Simulation summary

With RPBE, we obtain for Co_5/O-TiN(111) (full O layer on the next N sites) (most stable configuration found, no reaction with the surface) (remark: the same calculation in r2SCAN+rVV10 missed its lab check; an idealized termination) a binding energy per atom relative to isolated adatoms (positive = bound) of 0.43 eV, a ΔE for detaching one adatom to infinite separation on the surface of 0.81 eV, an excess energy per atom relative to the bulk metal of 1.85 eV and a mean adsorption energy per atom relative to free atoms (positive = exothermic) of 2.50 eV. With rev-vdW-DF2, we obtain for a 2-atom Rh cluster adsorbed on F-passivated Si(100)-2×1, one F bonded to every dimer atom (lowest-energy configuration found, surface reaction allowed) (remark: the same calculation in r2SCAN+rVV10 missed its lab check; an atom lies within the surface; it reacts with the surface, and a lower structure may well be missing) a binding energy per atom relative to isolated adatoms (positive = bound) of 0.18 eV, an excess energy per atom relative to the bulk metal of 0.71 eV and a mean adsorption energy per atom relative to free atoms (positive = exothermic) of 5.41 eV.